First-principles data

Compound & Space group & System & Functional & Remark & Defect formation enthalpy ΔHf [eV] \\
\hline
SnAl2Ga2O8 & C2/m & V(Ga)⁰, 39-atom simulation cell, with respect to the elemental phases & r²SCAN+D3(BJ)-ATM & - & 10.6 \\
Ge4Si & I-4m2 & V(Ge)⁰ (site 2 of 5), in the silicon-rich limit, using a cell of 50 atoms & optB88-vdW & doubtful: it includes the strain energy of another functional's geometry & 2.4 \\
Ga8Se7S & P3m1 & H(i)⁰, 48-atom simulation cell, with respect to the elemental phases & PET-OMat-S+D3(BJ) (machine-learned potential) & - & 0.8 \\
Sn3GeO8 & Immm & V(O)⁰ (site 2 of 3), 24-atom simulation cell, with respect to the elemental phases & PBE+D3 & doubtful: it includes the strain energy of another functional's geometry & 3.6 \\
orthorhombic silicon disulfide & - & V(S)⁰, in the sulfur-rich limit, using a cell of 36 atoms & MACE-MPA-0+D3(BJ) (machine-learned potential) & - & 3.0 \\
CdMgSe2 & I-42d & V(Mg)⁰, 32-atom simulation cell, with respect to the elemental phases & MACE-MPA-0 (machine-learned potential) & - & 3.3 \\
AlMgB4 & Immm & V(B)⁰, 24-atom simulation cell, with respect to the elemental phases & revTPSS & doubtful: it includes the strain energy of another functional's geometry & 2.5 \\
GeSi5N8 & Pm & V(N)⁰ (site 2 of 8), 28-atom simulation cell, with respect to the elemental phases & SevenNet-0 (machine-learned potential) & - & 5.3 \\
NiCo2Si6 & P-3m1 & H(i)⁰, 36-atom simulation cell, with respect to the elemental phases & PBE & - & 1.0 \\
HZO & P-4m2 & V(O)⁰ (next to 2 Zr), in-plane strain: -1% biaxial, plane: (001), cell size: 24 atoms, μi = μi(pure element) & LDA & doubtful: it includes the strain energy of another functional's geometry & 6.6 \\
CuAu-ordered Ga2PAs & - & P(Ga)⁰, in-plane strain: +1% biaxial, plane: (001), cell size: 32 atoms, μi = μi(pure element) & MACE-MPA-0+D3(BJ) (machine-learned potential) & - & 1.9 \\
VWS3Se & P3m1 & Vac(Se)⁰, 24-atom simulation cell, with respect to the elemental phases & PBE+D3(BJ) & - & 2.8 \\
ThCr2Si2-type BaRu2As2 & I4/mmm & neutral Ba interstitial, 25-atom cell, from the pure elements & r2SCAN & doubtful: it includes the strain energy of another functional's geometry & 3.7 \\
Al2Sc3YN6 & P3m1 & V(Sc)⁰ (site 2 of 3), 48-atom simulation cell, with respect to the elemental phases & MACE-MPA-0 (machine-learned potential) & - & 7.6 \\
GaIn3Se3S & P3m1 & V(Ga)⁰, 32-atom simulation cell, with respect to the elemental phases & r2SCAN & doubtful: it includes the strain energy of another functional's geometry & 2.5 \\
VMoS2Se2 & P3m1 & Vac(Se)⁰ (next to 3 Mo), 24-atom simulation cell, with respect to the elemental phases & PET-OMat-S (machine-learned potential) & doubtful: it includes the strain energy of another functional's geometry & 2.5 \\
Sb2S3 & C2/m & neutral S-on-Sb antisite (3-fold site), 30-atom cell, Sb-rich & PBE+D3(BJ) & - & 2.0 \\
Zn4CdMgO6 & Pmm2 & Zn(i)⁰, 24-atom simulation cell, with respect to the elemental phases & PBEsol+D3(BJ) & doubtful: it includes the strain energy of another functional's geometry & 2.2 \\
Cd2ZnSSe2 & Cm & S(i)⁰, 30-atom simulation cell, with respect to the elemental phases & PBE & - & 1.1 \\
W3NbSe8 & P-6m2 & V(W)⁰ (site 2 of 2), 36-atom simulation cell, with respect to the elemental phases & r²SCAN+rVV10 & - & 5.1 \\
L12 Pt3Ni & - & Ni(Pt)⁰, in the platinum-rich limit, using a cell of 32 atoms & PBEsol & doubtful & 0.4 \\
WMoS4 & R3m & neutral W-on-Mo antisite, 24-atom cell, from the pure elements & PBE+D3(BJ) & - & 0.2 \\
Zn3CdSeSTe2 & Cm & Se(Te)⁰, 32-atom simulation cell, with respect to the elemental phases & PET-OMat-S+D3(BJ) (machine-learned potential) & - & -0.5 \\
Al4GaInN6 & Cm & V(Al)⁰ (site 3 of 4), 24-atom simulation cell, with respect to the elemental phases & r2SCAN & - & 9.2 \\
cuprite (cuprous oxide) & - & V(O)⁰, in the copper-rich limit, using a cell of 24 atoms & r2SCAN & doubtful: it includes the strain energy of another functional's geometry & 0.8 \\
AlGaAs2 & R3m & V(As)⁰ (next to 4 Ga), 32-atom simulation cell, with respect to the elemental phases & r2SCAN & - & 3.6 \\
half-Heusler SnPtTi & - & Pt(Ti)⁰, 24-atom simulation cell, with respect to the elemental phases & MACE-MPA-0+D3(BJ) (machine-learned potential) & - & 2.2 \\
Ca6N2SbAs & Fm-3m & neutral O interstitial, 30-atom cell, from the pure elements & MACE-MPA-0+D3(BJ) (machine-learned potential) & - & -3.1 \\
MgPb3O4 & P4mm & neutral O vacancy (2-fold site), 32-atom cell, from the pure elements & LDA & doubtful: it includes the strain energy of another functional's geometry & 5.0 \\
TiSiC2 & P6_3mc & Si(C)⁰ (next to 3 Si and 1 Ti), 32-atom simulation cell, with respect to the elemental phases & r2SCAN & doubtful: it includes the strain energy of another functional's geometry & 3.2 \\
Zn4S3Se & P3m1 & V(S)⁰ (site 2 of 3), 32-atom simulation cell, with respect to the elemental phases & PBEsol & - & 3.7 \\
SnAl2Cd3O8 & Cm & V(O)⁰ (site 8 of 8), 28-atom simulation cell, with respect to the elemental phases & PBEsol & - & 2.1 \\